Q: What does LAK give for Ca8Ni3Pt (Pm) (-2.4% uniaxial strain along [001])?
A: The density of states within about 0.4 eV of the Fermi energy is 0.692 states/eV per atom.

Task: estimate the optB88-vdW result for monoclinic MoReS2Te2 (Cm) (+2.4% shear strain between [001] and [010]).
Answer: density of states within about 0.4 eV of the Fermi energy 0.269 states/eV per atom

Q: What does MS1 give for triclinic C12H4At4Se2S4 (P-1)?
A: The density of states within about 0.4 eV of the Fermi energy is 0.228 states/eV per atom.

Task: estimate the r²SCAN result for orthorhombic Mg4La4BiP3O2 (Amm2).
Answer: density of states within about 0.4 eV of the Fermi energy 0.451 states/eV per atom, isotropic shear modulus μ (Hill approximation) 52.82 GPa, VRH Young's modulus 130.5 GPa, Hill-averaged Poisson ratio 0.235, longitudinal sound velocity vl (polycrystalline) 5.196 km/s and transverse sound velocity vt of the polycrystalline aggregate 3.056 km/s

Q: What does GGA-PBEsol give for triclinic ordered Hf0.75Ti0.25RhSi (P-1)?
A: The density of states within about 0.4 eV of the Fermi energy is 0.638 states/eV per atom and the configurational energy (Pm ordering taken as zero) is 0.457 meV atom⁻¹.

Task: estimate the HSE result for orthorhombic CrTe5 (Cmcm).
Answer: density of states within about 0.4 eV of the Fermi energy 0.309 states/eV per atom, near-EF spin polarization 63.85 % and largest single-site spin moment (m_max) 3.410 μ_B

Q: What does r²SCAN give for trigonal GePbC2 (P3m1)?
A: The density of states within about 0.4 eV of the Fermi energy is 0.114 states/eV per atom.

Task: estimate the r2SCAN-L result for TiCoRhSi (Cmmm) (-1% biaxial strain in the (001) plane).
Answer: density of states within about 0.4 eV of the Fermi energy 0.662 states/eV per atom